DFT results

BaC<sub>2</sub>O<sub>2</sub>N<sub>2</sub> (space group R-3c) by DFT (r2SCAN) => density 3.73 g/cm³, energy above competing phases -17 meV/atom, cohesive energy 6.01 eV/atom